According to PBEsol on HSE06 geometries, a H–C defect pair (H$_{i}$–C$_{B}$) in c-BN (charge -1, spin 1/2, about Cs symmetry, nucleus: N with 3 B at 1.48 to 1.49 Å, 1.96 Å from the atom with the most spin) (remark: this charge is never the stable one) has an isotropic ¹⁴N hyperfine coupling a of 67.2 MHz, an axial ¹⁴N hyperfine coupling b (A∥ = a + 2b) of 12.8 MHz, a quadrupole coupling eQVzz/h of ¹⁴N of -1.26 MHz and a net spin on the atom (in its Voronoi cell) of 0.230 electrons.

According to r2SCAN on HSE06 geometries, a Mg–As defect pair (MgGa–AsN) in hexagonal GaN (charge 0, spin 1/2, about C3v symmetry, nucleus: N with 4 Ga at 1.94 to 1.96 Å, 3.32 Å from the atom with the most spin, mean of 3 alike) (remark: in a test radical the isotropic part was over 25% off the all-electron value) has an isotropic ¹⁴N hyperfine coupling a of 6.91 MHz and an axial ¹⁴N hyperfine coupling b (A∥ = a + 2b) of 2.60 MHz.